DFT results

We ran ωB97M-V/SMD//B3LYP-D4 on the aqueous cleavage of the Ge-O bond of GeF3-OSi(OH)3 (a cluster model of a silicate of Ge) by HF (3 further explicit waters, etchant at 1 mol/L, associative path) (remark: this method missed its lab check; the change with temperature is unreliable) and found that its Gibbs energy barrier at 80 °C (largest rise from the reactants or any minimum reached first) is 42.9 kJ/mol and its log10 of the Eyring rate per bond in s⁻¹ (80 °C, 1 mol/L of etchant) is 6.5.